{"compound": "diamond cubic Si", "space_group": "Fd-3m", "system": "interstitial Fe, charge 0, spin 1, about Td symmetry, nucleus: Si with 4 Si at 2.34 to 2.38 Å and 1 Fe at 2.40 Å, 2.4 Å from the atom with the most spin, mean of 4 alike", "method": "r2SCAN on HSE06 geometries", "remark": "the isotropic part lacks core polarization", "isotropic part of the ²⁹Si hyperfine tensor [MHz]": -3.41, "anisotropic part b of the silicon-29 hyperfine interaction (where A∥ = a + 2b) [MHz]": 2.39}
{"compound": "4H-SiC", "space_group": "No. 186", "system": "iron at the silicon position, 4H polytype, charge +1, spin 3/2, on the hexagonal site of Si, about C3v symmetry, nucleus: Si with 4 C at 1.87 to 1.91 Å, 3.09 Å from the atom with the most spin, mean of 6 alike", "method": "r2SCAN on HSE06 geometries", "remark": "the ground state is unsure; the isotropic part lacks core polarization", "isotropic part of the ²⁹Si hyperfine tensor [MHz]": -9.30, "anisotropic part b of the silicon-29 hyperfine interaction (where A∥ = a + 2b) [MHz]": -0.83}
{"compound": "beta-Si₃N₄", "system": "hydrogen at an interstitial site complexed with carbon at the nitrogen position, charge -1, spin 1/2, on the N site with 3 Si at a mean 1.74 Å, about Cs symmetry, nucleus: Si with 4 N at 1.73 to 1.84 Å, with the most spin, mean of 2 alike", "method": "PBEsol on HSE06 geometries", "remark": "this charge is never the stable one; the isotropic part lacks core polarization", "isotropic part of the ²⁹Si hyperfine tensor [MHz]": -44.8, "anisotropic part b of the silicon-29 hyperfine interaction (where A∥ = a + 2b) [MHz]": -18.6}
{"compound": "α-quartz SiO₂", "space_group": "No. 154", "system": "missing silicon atom, charge -3, spin 1/2, about C1 symmetry, nucleus: Si with 4 O at 1.61 to 1.62 Å, part of the defect, 3.88 Å from the atom with the most spin", "method": "r2SCAN on HSE06 geometries", "remark": "HSE06, which gave the structure, may spread the hole too far; the isotropic part lacks core polarization", "isotropic part of the ²⁹Si hyperfine tensor [MHz]": 0.03, "anisotropic part b of the silicon-29 hyperfine interaction (where A∥ = a + 2b) [MHz]": -0.22}